In2PAs (space group Pmn2_1)
functional: PBE+D3
remark: doubtful: it includes the strain energy of another functional's geometry
energy relative to the ordered I-42d structure: 1.862 meV atom⁻¹

ZnSiP2 (space group Ama2)
functional: r2SCAN
energy relative to the ordered I-42d structure: 70.58 meV atom⁻¹